Li4Pa3NpSe8 [No. 166] was studied in r2SCAN meta-GGA, where its mean Li Bader volume equals 4.0 Å^3, its mean Pa Bader volume equals 22.5 Å^3, its mean Np Bader volume equals 21.9 Å^3 and its mean Se Bader volume equals 34.2 Å^3.